Simulation summary

Formula & System & Functional & Remark & Result \\
\hline
silicon vacancy close to the interface between a SiO$_2$ overlayer and 4H-SiC(1$\bar{1}$00) & 2.1 Å into the 4H-SiC from interface 2, at a site bonded to 4 C & r²SCAN & one site in one model; the same calculation in HSE06 missed its lab check & effective Hubbard correlation energy U of the defect at charge -2 0.52 eV; effective Hubbard correlation energy U of the defect at charge -3 0.63 eV \\
interstitial H near the interface of amorphous Al2O3 on bixbyite In2O3(001) & 7.3 Å into the bixbyite In2O3 from interface 1, bonded to 1 O at charge +1, bonded to 2 In at charge -1 & TASK & one site in one model; its depth differs with its charge; the same calculation in HSE06 missed its lab check & effective Hubbard correlation energy U of the defect at charge 0 -3.21 eV \\
N on O's site in amorphous In-Ga-Zn oxide (In:Ga:Zn = 2:3:1) & at an O site originally bonded to Ga at 1.98 Å, In at 2.14 Å, In at 2.20 Å, In at 2.28 Å & HSE06 (relaxed in HSE06) & a learned potential made the glass; not checked against measurements, and a related check on crystals missed; one site in one model & effective two-electron correlation energy (U_eff) -1.87 eV \\
N_O near the Al$_2$O$_3$/Al$_{0.25}$Ga$_{0.75}$N(0001) interface & 2.9 Å into the amorphous Al2O3 from interface 2, the N face, (000-1), of Al0.25Ga0.75N against Al2O3, at a site bonded to 3 Al & HISS & one site in one model; its depth differs with its charge; the same calculation in HSE06 missed its lab check & effective Hubbard correlation energy U of the defect at charge 0 1.95 eV \\
V_Si near the SiO$_2$/Si$_{0.75}$Ge$_{0.25}$(110) interface (Si$_{0.75}$Ge$_{0.25}$ pseudomorphic to Si) & 8.7 Å into the Si0.75Ge0.25 from interface 1, at a site bonded to 4 Si & HISS & one site in one model; a nearby site is lower; a lower state of another sort isn't counted; not converged with the cell's size; the same calculation in HSE06 missed its lab check & effective Hubbard correlation energy U of the defect at charge +1 0.20 eV; effective Hubbard correlation energy U of the defect at charge 0 0.70 eV \\
interstitial O near the orthorhombic Hf$_{0.5}$Zr$_{0.5}$O$_2$(100)/amorphous SiO$_2$ interface & 1.6 Å into the orthorhombic Hf0.5Zr0.5O2 from interface 2, bonded to 2 Hf + 1 O + 1 Zr at charge +2, bonded to 1 Hf + 2 Zr at charge -2 & HSE & one site in one model; its depth differs with its charge; this method missed its lab check & effective Hubbard correlation energy U of the defect at charge +1 0.35 eV \\
In substituting for As near the interface between HfO$_2$ and In-terminated InAs(001) & 8.2 Å into the InAs from interface 1, the upper cation-terminated (001) face of InAs against HfO2, at a site bonded to 4 In & r²SCAN & one site in one model; includes a wider rearrangement of the stack; not converged with the cell's size; its depth differs with its charge; the same calculation in HSE06 missed its lab check & effective Hubbard correlation energy U of the defect at charge +3 -0.13 eV \\
Al-vacancy defect near the interface of pseudomorphically strained Al$_{0.5}$Ga$_{0.5}$N on GaN(0001) & 3.5 Å into the Al0.5Ga0.5N from interface 2, the N face, (000-1), of GaN against Al0.5Ga0.5N, at a site bonded to 4 N & HSE & one site in one model; the defect moves or rebonds away from this site; a broken-symmetry spin state; this method missed its lab check & effective Hubbard correlation energy U of the defect at charge +1 -0.05 eV \\
interstitial F near the interface of Si4O5N2 on Si(001) & 0.6 Å into the amorphous Si4O5N2 from interface 2, bonded to 1 Si at charge +1, bonded to 1 Si at charge -1 & HISS & one site in one model; includes a wider rearrangement of the stack; its rebonding leaves an atom further out short of a bond; the defect moves or rebonds away from this site; the same calculation in HSE06 missed its lab check & effective Hubbard correlation energy U of the defect at charge 0 0.61 eV \\
N vacancy near the interface of SiO$_2$ deposited on the polar faces of Al$_{0.25}$Ga$_{0.75}$N & 0.7 Å into the Al0.25Ga0.75N from interface 2, the N face, (000-1), of Al0.25Ga0.75N against SiO2, at a site bonded to 1 Al + 2 Ga + 1 Si & TASK & one site in one model; the defect moves or rebonds away from this site; includes a wider rearrangement of the stack; its rebonding leaves an atom further out short of a bond; the same calculation in HSE06 missed its lab check & effective Hubbard correlation energy U of the defect at charge +2 -1.41 eV; effective Hubbard correlation energy U of the defect at charge +1 2.80 eV \\
interstitial H near the interface of Si3N4 on Si(111) & 2.4 Å into the Si from interface 1, bonded to 1 Si at charge +1, bonded to 1 Si at charge -1 & r²SCAN & one site in one model; the same calculation in HSE06 missed its lab check & effective Hubbard correlation energy U of the defect at charge 0 -0.54 eV \\
Ni on Si's site near the interface of pseudomorphic Si0.75Ge0.25 on Si(001) & 1.9 Å into the Si from interface 1, at a site bonded to 4 Si & HSE & one site in one model & effective Hubbard correlation energy U of the defect at charge +1 0.17 eV; effective Hubbard correlation energy U of the defect at charge 0 0.55 eV; effective Hubbard correlation energy U of the defect at charge -1 0.37 eV \\
interstitial O atom in the vicinity of the a-HfO$_2$/a-In$_2$O$_3$ interface & 2.5 Å into the amorphous HfO2 from interface 1, bonded to 2 Hf + 1 O at charge +2, bonded to 3 Hf at charge -2 & HSE & one site in one model; the defect moves or rebonds away from this site; this method missed its lab check & effective Hubbard correlation energy U of the defect at charge 0 1.16 eV \\
interstitially incorporated O close to where an amorphous HfO$_2$ film meets a single layer of MoS$_2$ & 0.4 Å into the monolayer MoS2 from interface 1, bonded to 3 Hf at charge +1, bonded to 3 Hf at charge -2 & r2SCAN+rVV10 & one site in one model; includes a wider rearrangement of the stack; the defect moves or rebonds away from this site; not converged with the cell's size; its depth differs with its charge; the same calculation in HSE06 missed its lab check & effective Hubbard correlation energy U of the defect at charge 0 3.20 eV; effective Hubbard correlation energy U of the defect at charge -1 -1.86 eV \\
interstitial O atom in the vicinity of the a-Al$_2$O$_3$/a-In$_3$GaZn$_2$O$_8$ interface & 1.3 Å into the amorphous Al2O3 from interface 1, bonded to 2 O at charge +2, bonded to 3 Al at charge -2 & HSE & one site in one model; includes a wider rearrangement of the stack; the defect moves or rebonds away from this site; not converged with the cell's size; its depth differs with its charge; this method missed its lab check & effective Hubbard correlation energy U of the defect at charge 0 0.74 eV; effective Hubbard correlation energy U of the defect at charge -1 -0.78 eV \\
an O vacancy near the interface of HfO2/SiO2 on Si(110) & 1.2 Å into the amorphous SiO2 from interface 1, the upper (110) face of Si against SiO2, at a site bonded to 2 Si & r²SCAN & one site in one model; the defect moves or rebonds away from this site; not converged with the cell's size; the same calculation in HSE06 missed its lab check & effective Hubbard correlation energy U of the defect at charge +1 -1.33 eV; effective Hubbard correlation energy U of the defect at charge 0 2.57 eV \\